Computed values

Sr2In6Cd intermetallic [P-3m1] by MACE-MPA-0 (machine-learned potential) → bulk modulus 32 GPa
copper aluminate [Fd-3m] by r2SCAN → a 8.071 Å, D_calc 4.585 g cm⁻³, mean distance to the closest neighbouring atom 1.914 Å, minimum distance from O to its nearest neighbors 1.908 Å, longest O–neighbour distance in the first coordination sphere 1.951 Å; vs measured: a = 8.07 Å (spinel), density 4.6 g/cm³ (spinel, X-ray density)
Pt2NiZn [I4/mmm], no spin by HISS → computed bandgap 0.00 eV
Hf2OsIn [P4/mmm], on the lattice of Hf2FeIn by r2SCAN → mean distance to the closest neighbouring atom 2.815 Å, average distance from the Os site to its 8 nearest neighbors 2.741 Å
Y3PdCd2 intermetallic [P4/mmm] by PBEsol → formation energy per atom -0.54 eV atom⁻¹
HfAuMn intermetallic [I4mm], cell parameters taken from HfPdMn by r2SCAN → net spin moment 0.00 μB per atom
triclinic silver dimolybdate by HSE06 (remark: doubtful: the cell may not be fully relaxed) → isotropic shear modulus μ (Hill approximation) 10.81 GPa, E_VRH 29.01 GPa
Ge7C [P-43m], under biaxial strain of +1.6% in the (111) plane by r2SCAN → DOS near E_F (about ±0.2 eV) 0.073 states/eV per atom, energy difference ΔE with respect to the unstrained lattice 5.899 meV/atom, mean in-plane stress σ_∥ (positive = tensile) 3.010 GPa
Cu2SnTe3 (copper tin telluride) [Cc], uniaxial strain ∥ [001]: -2% by r2SCAN → DOS near E_F (about ±0.4 eV) 0.183 states/eV per atom, energy difference ΔE with respect to the unstrained lattice 2.332 meV/atom, axial stress under uniaxial loading (tensile positive) -1.225 GPa
Bi3SbSe2Te4 [Pm], +2% equibiaxial strain in (010), other strain components zero by HSE06+D3 → mean distance to the closest neighbouring atom 2.993 Å, minimum distance from Se to its nearest neighbors 3.012 Å, longest Se–neighbour distance in the first coordination sphere 3.172 Å
Ge3Se2S [Amm2], under biaxial strain of +1.6% in the (001) plane by r²SCAN+rVV10 → DOS near E_F (about ±0.2 eV) 0.061 states/eV per atom, energy difference ΔE with respect to the unstrained lattice 2.479 meV/atom, mean in-plane stress σ_∥ (positive = tensile) 1.132 GPa
CsK5Sb2 [P3m1] by r2SCAN → computed bandgap 0.65 eV